Relaxed structures from a DFT study of Rh(cod)Cp adsorbed on Rh(211) precovered with 1.1 (Cp) per nm²

They can include metastable forms and reference structures, such as a clean host or a free molecule. Learned potentials proposed many of the starting structures, and made any amorphous part.

A slab (C23H27Rh121), relaxed in rev-vdW-DF2 with the first 60 atoms held:
171
Lattice="13.4753 0 0 -2.6951 13.2031 0 0 0 27.5" pbc="T T F"
Rh 6.738 0 6
Rh -0.27 1.32 6
Rh 6.199 2.641 6
Rh -0.808 3.961 6
Rh 5.66 5.281 6
Rh -1.347 6.601 6
Rh 5.121 7.922 6
Rh -1.887 9.242 6
Rh 4.582 10.562 6
Rh -2.426 11.883 6
Rh 2.156 0.44 6.778
Rh 8.624 1.76 6.778
Rh 1.617 3.081 6.778
Rh 8.085 4.401 6.778
Rh 1.078 5.721 6.778
Rh 7.546 7.042 6.778
Rh 0.539 8.362 6.778
Rh 7.007 9.682 6.778
Rh 0 11.002 6.778
Rh 6.468 12.323 6.778
Rh 11.05 0.88 7.556
Rh 4.043 2.2 7.556
Rh 10.511 3.521 7.556
Rh 3.504 4.841 7.556
Rh 9.972 6.161 7.556
Rh 2.965 7.482 7.556
Rh 9.433 8.802 7.556
Rh 2.426 10.122 7.556
Rh 8.894 11.443 7.556
Rh 1.887 12.763 7.556
Rh 0 0 8.334
Rh 6.468 1.32 8.334
Rh -0.539 2.641 8.334
Rh 5.929 3.961 8.334
Rh -1.078 5.281 8.334
Rh 5.39 6.601 8.334
Rh -1.617 7.922 8.334
Rh 4.851 9.242 8.334
Rh -2.156 10.562 8.334
Rh 4.312 11.883 8.334
Rh 8.894 0.44 9.112
Rh 1.887 1.76 9.112
Rh 8.355 3.081 9.112
Rh 1.347 4.401 9.112
Rh 7.816 5.721 9.112
Rh 0.808 7.042 9.112
Rh 7.277 8.362 9.112
Rh 0.27 9.682 9.112
Rh 6.738 11.002 9.112
Rh -0.269 12.323 9.112
Rh 4.312 0.88 9.89
Rh 10.78 2.2 9.89
Rh 3.773 3.521 9.89
Rh 10.241 4.841 9.89
Rh 3.234 6.161 9.89
Rh 9.702 7.482 9.89
Rh 2.695 8.802 9.89
Rh 9.163 10.122 9.89
Rh 2.156 11.443 9.89
Rh 8.624 12.763 9.89
Rh 13.193 1.321 10.639
Rh 11.031 11.889 10.646
Rh 4.022 13.196 10.649
Rh 6.181 2.639 10.65
Rh 12.651 3.962 10.668
Rh 5.637 5.284 10.672
Rh 12.112 6.588 10.661
Rh 5.111 7.922 10.683
Rh 11.579 9.237 10.65
Rh 4.568 10.553 10.66
Rh 2.129 0.45 11.418
Rh 8.601 1.752 11.378
Rh 1.595 3.068 11.414
Rh 8.064 4.404 11.384
Rh 1.043 5.715 11.418
Rh 7.51 7.04 11.41
Rh 0.505 8.354 11.416
Rh 6.975 9.666 11.41
Rh -0.036 10.994 11.407
Rh 6.435 12.306 11.389
Rh 11.048 0.864 12.169
Rh 4.044 2.204 12.18
Rh 10.515 3.51 12.165
Rh 3.512 4.834 12.194
Rh 9.968 6.188 12.191
Rh 2.955 7.482 12.17
Rh 9.426 8.793 12.201
Rh 2.433 10.126 12.175
Rh 8.887 11.421 12.183
Rh 1.882 12.781 12.184
Rh 0.002 0.004 13.007
Rh 6.463 1.318 13.024
Rh 12.93 2.608 13.008
Rh 5.937 3.945 13.009
Rh 11.833 7.949 13.036
Rh 11.294 10.58 13.015
Rh 4.293 11.897 13.027
Rh 12.384 5.248 13.191
Rh 5.389 6.584 13.24
Rh 4.844 9.267 13.254
Rh 8.859 0.441 13.68
Rh 8.315 3.046 13.681
Rh 1.337 4.383 13.675
Rh 7.804 5.69 13.691
Rh 7.295 8.354 13.735
Rh 6.727 11.042 13.678
Rh -0.277 12.314 13.671
Rh 0.698 7.064 13.799
Rh 0.208 9.684 13.755
Rh 1.84 1.75 13.865
Rh 10.703 2.156 14.393
Rh 3.742 3.523 14.441
Rh 10.117 4.758 14.379
Rh 3.094 6.186 14.409
Rh 2.562 8.78 14.433
Rh 2.091 11.421 14.399
Rh 8.55 12.789 14.403
Rh 4.273 0.85 14.465
Rh 9.755 7.388 14.531
Rh 9.124 10.197 14.492
C -0.701 5.245 15.377
Rh 11.462 9.265 15.409
C 5.591 6.808 15.464
C 6.253 8.14 15.5
C 5.138 9.127 15.472
H -0.031 4.39 15.578
H -0.807 11.64 15.606
C -0.199 6.611 15.669
H 6.148 5.926 15.804
H 5.319 10.152 15.818
H 10.69 12.815 15.755
C 11.398 5.128 15.915
C 2.1 1.858 16.045
C 4.205 6.982 15.962
C 3.919 8.441 15.968
C 10.946 6.492 16.23
C 3.187 0.885 16.322
C 2.703 3.189 16.29
H 0.732 6.672 16.257
C -1.344 7.384 16.26
H 7.04 8.282 16.263
C -1.54 11.216 16.324
H 1.072 1.656 16.365
C 4.408 1.602 16.55
C 4.11 3.031 16.536
H 2.113 4.054 16.599
H 11.165 4.302 16.608
C 9.028 10.411 16.587
H 7.941 10.262 16.725
C 10.858 12.211 16.671
H 0.303 13.075 16.674
H 3.857 6.36 16.803
H 9.226 8.324 16.761
H 3.367 8.883 16.814
C 9.834 9.227 16.933
H 5.318 1.184 16.981
H 4.77 3.782 16.973
H 10.193 6.586 17.018
H 0.029 9.937 17.018
H 8.744 12.515 16.968
C -1.026 10.205 17.149
C 9.49 11.721 17.178
H -1.097 7.763 17.259
H -2.194 12.914 17.417
C 10.485 9.121 18.319
H 9.505 11.622 18.282
H 10.676 8.056 18.52
C -1.673 9.9 18.484
H -1.85 10.856 19.009
H -0.979 9.331 19.121
H 9.745 9.438 19.079

A slab (C23H27Rh121), relaxed in rev-vdW-DF2 with the first 60 atoms held:
171
Lattice="13.4753 0 0 -2.6951 13.2031 0 0 0 27.5" pbc="T T F"
Rh 6.738 0 6
Rh -0.27 1.32 6
Rh 6.199 2.641 6
Rh -0.808 3.961 6
Rh 5.66 5.281 6
Rh -1.347 6.601 6
Rh 5.121 7.922 6
Rh -1.887 9.242 6
Rh 4.582 10.562 6
Rh -2.426 11.883 6
Rh 2.156 0.44 6.778
Rh 8.624 1.76 6.778
Rh 1.617 3.081 6.778
Rh 8.085 4.401 6.778
Rh 1.078 5.721 6.778
Rh 7.546 7.042 6.778
Rh 0.539 8.362 6.778
Rh 7.007 9.682 6.778
Rh 0 11.002 6.778
Rh 6.468 12.323 6.778
Rh 11.05 0.88 7.556
Rh 4.043 2.2 7.556
Rh 10.511 3.521 7.556
Rh 3.504 4.841 7.556
Rh 9.972 6.161 7.556
Rh 2.965 7.482 7.556
Rh 9.433 8.802 7.556
Rh 2.426 10.122 7.556
Rh 8.894 11.443 7.556
Rh 1.887 12.763 7.556
Rh 0 0 8.334
Rh 6.468 1.32 8.334
Rh -0.539 2.641 8.334
Rh 5.929 3.961 8.334
Rh -1.078 5.281 8.334
Rh 5.39 6.601 8.334
Rh -1.617 7.922 8.334
Rh 4.851 9.242 8.334
Rh -2.156 10.562 8.334
Rh 4.312 11.883 8.334
Rh 8.894 0.44 9.112
Rh 1.887 1.76 9.112
Rh 8.355 3.081 9.112
Rh 1.347 4.401 9.112
Rh 7.816 5.721 9.112
Rh 0.808 7.042 9.112
Rh 7.277 8.362 9.112
Rh 0.27 9.682 9.112
Rh 6.738 11.002 9.112
Rh -0.269 12.323 9.112
Rh 4.312 0.88 9.89
Rh 10.78 2.2 9.89
Rh 3.773 3.521 9.89
Rh 10.241 4.841 9.89
Rh 3.234 6.161 9.89
Rh 9.702 7.482 9.89
Rh 2.695 8.802 9.89
Rh 9.163 10.122 9.89
Rh 2.156 11.443 9.89
Rh 8.624 12.763 9.89
Rh 12.645 3.957 10.649
Rh 5.648 5.274 10.639
Rh 5.105 7.909 10.648
Rh 6.731 0.007 10.655
Rh 13.193 1.313 10.659
Rh 6.183 2.634 10.668
Rh 12.111 6.601 10.652
Rh 11.566 9.242 10.675
Rh 4.558 10.56 10.657
Rh 11.037 11.881 10.683
Rh 2.119 0.43 11.401
Rh 8.589 1.75 11.416
Rh 1.581 3.073 11.383
Rh 8.058 4.406 11.414
Rh 1.053 5.723 11.381
Rh 7.526 7.024 11.419
Rh 0.52 8.371 11.392
Rh 6.972 9.673 11.41
Rh -0.037 10.992 11.41
Rh 6.432 12.319 11.416
Rh 11.048 0.877 12.178
Rh 4.037 2.209 12.163
Rh 10.501 3.533 12.18
Rh 3.495 4.855 12.169
Rh 9.974 6.163 12.181
Rh 2.952 7.495 12.185
Rh 9.451 8.784 12.2
Rh 2.417 10.137 12.198
Rh 8.897 11.435 12.166
Rh 1.886 12.745 12.187
Rh 12.915 2.654 13.021
Rh 5.922 3.986 13.014
Rh -1.074 5.282 13.023
Rh 5.381 6.59 13.002
Rh -1.593 7.909 13.023
Rh 4.833 9.216 13.021
Rh 4.294 11.862 13.036
Rh 13.44 0.019 13.247
Rh 6.439 1.349 13.18
Rh 11.319 10.515 13.25
Rh 1.85 1.81 13.676
Rh 8.365 3.08 13.67
Rh 1.313 4.406 13.68
Rh 0.786 7.026 13.685
Rh 7.244 8.344 13.676
Rh 0.311 9.661 13.713
Rh 6.651 10.984 13.744
Rh -0.302 12.303 13.717
Rh 8.819 0.394 13.809
Rh 7.769 5.71 13.864
Rh 4.171 0.902 14.375
Rh 10.734 2.17 14.393
Rh 3.695 3.544 14.393
Rh 10.219 4.807 14.446
Rh 3.163 6.118 14.404
Rh 9.006 10.125 14.415
Rh 8.476 12.71 14.432
Rh 9.663 7.473 14.461
Rh 2.665 8.728 14.495
Rh 2.169 11.547 14.532
C 6.813 1.511 15.366
Rh 4.467 10.496 15.413
C -1.972 10.753 15.473
C -1.334 12.097 15.488
C -2.461 13.068 15.477
H 7.098 2.56 15.564
H 6.492 8.77 15.616
C 7.806 0.449 15.666
H 0.408 0.89 15.821
H 5.117 6.925 15.768
H -1.399 9.882 15.814
C 5.498 1.087 15.902
C 8.049 5.711 16.044
C 10.117 10.909 15.977
C 9.812 12.363 15.981
H -0.526 12.269 16.224
C 2.916 12.858 16.223
H 8.686 0.76 16.256
C 9.123 4.723 16.295
C 8.668 7.032 16.315
C 5.652 8.881 16.334
C 4.356 12.494 16.257
H 7.023 5.498 16.364
C 10.356 5.418 16.542
C 10.074 6.85 16.545
H 4.964 1.761 16.593
H 8.92 3.696 16.605
C 2.657 8.512 16.591
C 5.038 7.55 16.682
H 8.096 7.891 16.665
H 1.592 8.238 16.711
H 9.776 10.281 16.815
H 2.029 10.505 16.766
H 9.252 12.797 16.825
C 2.942 9.914 16.938
H 11.257 4.981 16.973
H 3.2 6.459 16.971
H 10.745 7.587 16.987
H 6.606 10.67 17.025
H 2.262 12.484 17.017
C 3.584 7.478 17.184
C 5.736 10.015 17.155
H 4.727 12.245 17.259
H 5.695 7.064 17.432
H 3.555 7.574 18.288
C 3.504 10.265 18.322
C 5.019 10.049 18.489
H 3.273 11.322 18.519
H 5.219 9.098 19.014
H 2.941 9.693 19.084
H 5.442 10.84 19.127

A slab (C23H27Rh121), relaxed in rev-vdW-DF2 with the first 60 atoms held:
171
Lattice="13.4753 0 0 -2.6951 13.2031 0 0 0 27.5" pbc="T T F"
Rh 6.738 0 6
Rh -0.27 1.32 6
Rh 6.199 2.641 6
Rh -0.808 3.961 6
Rh 5.66 5.281 6
Rh -1.347 6.601 6
Rh 5.121 7.922 6
Rh -1.887 9.242 6
Rh 4.582 10.562 6
Rh -2.426 11.883 6
Rh 2.156 0.44 6.778
Rh 8.624 1.76 6.778
Rh 1.617 3.081 6.778
Rh 8.085 4.401 6.778
Rh 1.078 5.721 6.778
Rh 7.546 7.042 6.778
Rh 0.539 8.362 6.778
Rh 7.007 9.682 6.778
Rh 0 11.002 6.778
Rh 6.468 12.323 6.778
Rh 11.05 0.88 7.556
Rh 4.043 2.2 7.556
Rh 10.511 3.521 7.556
Rh 3.504 4.841 7.556
Rh 9.972 6.161 7.556
Rh 2.965 7.482 7.556
Rh 9.433 8.802 7.556
Rh 2.426 10.122 7.556
Rh 8.894 11.443 7.556
Rh 1.887 12.763 7.556
Rh 0 0 8.334
Rh 6.468 1.32 8.334
Rh -0.539 2.641 8.334
Rh 5.929 3.961 8.334
Rh -1.078 5.281 8.334
Rh 5.39 6.601 8.334
Rh -1.617 7.922 8.334
Rh 4.851 9.242 8.334
Rh -2.156 10.562 8.334
Rh 4.312 11.883 8.334
Rh 8.894 0.44 9.112
Rh 1.887 1.76 9.112
Rh 8.355 3.081 9.112
Rh 1.347 4.401 9.112
Rh 7.816 5.721 9.112
Rh 0.808 7.042 9.112
Rh 7.277 8.362 9.112
Rh 0.27 9.682 9.112
Rh 6.738 11.002 9.112
Rh -0.269 12.323 9.112
Rh 4.312 0.88 9.89
Rh 10.78 2.2 9.89
Rh 3.773 3.521 9.89
Rh 10.241 4.841 9.89
Rh 3.234 6.161 9.89
Rh 9.702 7.482 9.89
Rh 2.695 8.802 9.89
Rh 9.163 10.122 9.89
Rh 2.156 11.443 9.89
Rh 8.624 12.763 9.89
Rh 13.187 1.321 10.636
Rh 6.175 2.639 10.648
Rh 11.03 11.882 10.638
Rh 4.021 13.191 10.646
Rh 12.648 3.967 10.661
Rh 5.633 5.287 10.67
Rh 12.111 6.589 10.662
Rh 5.111 7.921 10.685
Rh 11.581 9.236 10.651
Rh 4.569 10.551 10.659
Rh 2.13 0.433 11.39
Rh 8.595 1.752 11.382
Rh 1.592 3.079 11.395
Rh 8.058 4.405 11.387
Rh 1.045 5.718 11.423
Rh 7.512 7.042 11.411
Rh 0.508 8.352 11.417
Rh 6.975 9.665 11.41
Rh -0.031 10.988 11.408
Rh 6.434 12.305 11.388
Rh 11.045 0.865 12.165
Rh 4.043 2.197 12.186
Rh 10.516 3.512 12.162
Rh 3.513 4.827 12.214
Rh 9.971 6.189 12.193
Rh 2.957 7.475 12.174
Rh 9.431 8.794 12.201
Rh 2.436 10.124 12.177
Rh 8.887 11.422 12.18
Rh 1.882 12.78 12.193
Rh 6.464 1.313 12.998
Rh 12.926 2.614 13.005
Rh 5.935 3.951 12.998
Rh 11.842 7.951 13.038
Rh 11.299 10.581 13.013
Rh 4.299 11.895 13.026
Rh -2.694 13.195 12.998
Rh 12.393 5.246 13.195
Rh 5.392 6.59 13.243
Rh 4.847 9.268 13.254
Rh 8.862 0.443 13.681
Rh 1.841 1.741 13.675
Rh 8.319 3.051 13.681
Rh 1.352 4.353 13.702
Rh 7.809 5.693 13.692
Rh 7.301 8.361 13.737
Rh 6.729 11.043 13.68
Rh -0.265 12.335 13.679
Rh 0.708 7.061 13.797
Rh 0.217 9.685 13.75
Rh 10.705 2.159 14.39
Rh 10.122 4.764 14.382
Rh 3.098 6.17 14.422
Rh 2.569 8.773 14.437
Rh 2.092 11.412 14.397
Rh 8.554 12.792 14.398
Rh 4.298 0.855 14.535
Rh 3.765 3.474 14.472
Rh 9.767 7.399 14.534
Rh 9.135 10.206 14.491
C -0.691 5.263 15.383
Rh 11.483 9.296 15.413
C 5.61 6.818 15.459
C 6.26 8.157 15.502
C 5.135 9.132 15.474
H -0.018 4.412 15.594
H -0.706 11.687 15.642
C -0.187 6.629 15.673
H 10.766 12.858 15.726
H 6.184 5.948 15.798
H 5.306 10.158 15.821
C 11.404 5.154 15.915
C 4.223 6.976 15.962
C 3.924 8.433 15.971
H 6.639 1.81 16.163
C 5.555 1.877 16.247
C 10.957 6.521 16.228
C 4.813 3.137 16.315
H 0.746 6.687 16.258
C -1.329 7.409 16.26
H 7.044 8.306 16.267
C -1.474 11.256 16.323
C 3.423 2.797 16.505
C 4.684 0.797 16.613
C 3.352 1.329 16.563
H 5.291 4.08 16.584
H 11.168 4.33 16.61
C 9.074 10.465 16.582
C 10.924 12.259 16.647
H 7.985 10.332 16.727
H 2.452 0.778 16.826
H 3.885 6.352 16.806
H 9.244 8.377 16.775
H 3.37 8.865 16.82
H 2.659 3.438 16.946
C 9.863 9.273 16.94
H 8.81 12.577 16.928
H 10.206 6.618 17.018
H 0.06 9.947 17.026
H 2.291 13.012 16.96
C -0.991 10.232 17.15
C 9.551 11.78 17.152
H -1.082 7.787 17.261
H -2.136 12.972 17.389
C 10.512 9.168 18.326
H 9.559 11.698 18.258
H 10.698 8.102 18.529
C -1.644 9.942 18.487
H -1.819 10.902 19.003
H -0.953 9.375 19.129
H 9.773 9.489 19.086

A slab (C23H27Rh121), relaxed in rev-vdW-DF2 with the first 60 atoms held:
171
Lattice="13.4753 0 0 -2.6951 13.2031 0 0 0 32.5" pbc="T T F"
Rh 6.738 0 6
Rh -0.27 1.32 6
Rh 6.199 2.641 6
Rh -0.808 3.961 6
Rh 5.66 5.281 6
Rh -1.347 6.601 6
Rh 5.121 7.922 6
Rh -1.887 9.242 6
Rh 4.582 10.562 6
Rh -2.426 11.883 6
Rh 2.156 0.44 6.778
Rh 8.624 1.76 6.778
Rh 1.617 3.081 6.778
Rh 8.085 4.401 6.778
Rh 1.078 5.721 6.778
Rh 7.546 7.042 6.778
Rh 0.539 8.362 6.778
Rh 7.007 9.682 6.778
Rh 0 11.002 6.778
Rh 6.468 12.323 6.778
Rh 11.05 0.88 7.556
Rh 4.043 2.2 7.556
Rh 10.511 3.521 7.556
Rh 3.504 4.841 7.556
Rh 9.972 6.161 7.556
Rh 2.965 7.482 7.556
Rh 9.433 8.802 7.556
Rh 2.426 10.122 7.556
Rh 8.894 11.443 7.556
Rh 1.887 12.763 7.556
Rh 0 0 8.334
Rh 6.468 1.32 8.334
Rh -0.539 2.641 8.334
Rh 5.929 3.961 8.334
Rh -1.078 5.281 8.334
Rh 5.39 6.601 8.334
Rh -1.617 7.922 8.334
Rh 4.851 9.242 8.334
Rh -2.156 10.562 8.334
Rh 4.312 11.883 8.334
Rh 8.894 0.44 9.112
Rh 1.887 1.76 9.112
Rh 8.355 3.081 9.112
Rh 1.347 4.401 9.112
Rh 7.816 5.721 9.112
Rh 0.808 7.042 9.112
Rh 7.277 8.362 9.112
Rh 0.27 9.682 9.112
Rh 6.738 11.002 9.112
Rh -0.269 12.323 9.112
Rh 4.312 0.88 9.89
Rh 10.78 2.2 9.89
Rh 3.773 3.521 9.89
Rh 10.241 4.841 9.89
Rh 3.234 6.161 9.89
Rh 9.702 7.482 9.89
Rh 2.695 8.802 9.89
Rh 9.163 10.122 9.89
Rh 2.156 11.443 9.89
Rh 8.624 12.763 9.89
Rh 6.717 0.002 10.658
Rh 13.187 1.322 10.665
Rh 6.184 2.639 10.662
Rh 12.656 3.959 10.663
Rh 5.651 5.276 10.66
Rh 12.11 6.592 10.664
Rh 5.099 7.916 10.657
Rh 11.568 9.237 10.651
Rh 4.559 10.558 10.652
Rh 11.029 11.88 10.652
Rh 2.124 0.446 11.397
Rh 8.595 1.767 11.419
Rh 1.599 3.095 11.422
Rh 8.071 4.384 11.416
Rh 1.065 5.699 11.422
Rh 7.525 7.026 11.394
Rh 0.511 8.344 11.397
Rh 6.975 9.675 11.39
Rh -0.032 10.996 11.389
Rh 6.433 12.327 11.397
Rh 11.045 0.901 12.198
Rh 4.036 2.225 12.202
Rh 10.513 3.521 12.193
Rh 3.511 4.843 12.187
Rh 9.978 6.141 12.201
Rh 2.965 7.457 12.201
Rh 9.43 8.792 12.175
Rh 2.421 10.112 12.176
Rh 8.885 11.451 12.174
Rh 1.88 12.771 12.177
Rh 6.46 1.325 13.042
Rh -0.54 2.645 13.025
Rh 5.933 3.972 13.036
Rh -1.077 5.28 13.025
Rh 5.39 6.603 13.029
Rh 11.848 7.927 13.033
Rh 4.844 9.24 13.038
Rh 11.311 10.564 13.035
Rh 4.3 11.876 13.033
Rh 10.771 13.2 13.034
Rh 8.876 0.402 13.679
Rh 1.871 1.721 13.678
Rh 7.789 5.752 13.681
Rh 0.777 7.073 13.679
Rh 7.255 8.369 13.692
Rh 0.244 9.688 13.688
Rh 6.716 10.987 13.69
Rh -0.29 12.309 13.688
Rh 8.304 3.071 13.822
Rh 1.295 4.39 13.881
Rh 4.258 0.83 14.411
Rh 9.638 7.505 14.41
Rh 2.627 8.827 14.413
Rh 9.102 10.111 14.408
Rh 2.094 11.43 14.41
Rh 8.57 12.715 14.408
Rh 10.719 2.162 14.474
Rh 3.752 3.483 14.457
Rh 10.172 4.85 14.476
Rh 3.198 6.186 14.455
C 8.428 3.094 15.986
C 1.34 3.664 15.996
C 1.043 5.064 15.992
H 0.6 2.872 16.116
H 0.045 5.487 16.11
C 9.495 2.109 16.271
H 7.387 2.88 16.255
C 2.769 3.492 16.327
C 9.026 4.417 16.273
C 2.277 5.805 16.319
C 3.329 4.821 16.494
H 9.279 1.079 16.559
C 10.708 2.81 16.578
C 10.417 4.244 16.578
H 8.426 5.281 16.561
H 3.13 2.617 16.875
H 2.256 6.754 16.86
H 4.277 5.024 16.989
H 11.579 2.377 17.072
H 11.05 4.983 17.073
H 4.624 7.055 18.599
H 4.393 9.73 18.951
C 3.801 7.563 19.094
C 3.684 8.982 19.299
H 2.45 5.892 19.725
C 2.661 6.958 19.683
C 2.421 9.252 19.927
C 1.812 8.002 20.198
H 2.02 10.232 20.169
H 0.858 7.851 20.698
H 6.344 8.788 20.863
Rh 3.807 8.06 21.311
H 6.873 6.599 21.646
C 5.829 8.443 21.768
H 4.946 10.393 21.98
H 3.671 5.618 22.421
C 6.495 7.26 22.442
C 5.008 9.399 22.438
C 4.087 6.56 22.793
H 7.383 7.583 23.021
H 2.09 7.243 23.212
C 5.515 6.467 23.322
C 3.148 7.529 23.251
H 5.821 5.41 23.356
C 4.752 9.364 23.941
C 3.455 8.608 24.271
H 2.615 9.32 24.262
H 4.687 10.394 24.325
H 5.548 6.821 24.364
H 5.614 8.908 24.452
H 3.488 8.184 25.295
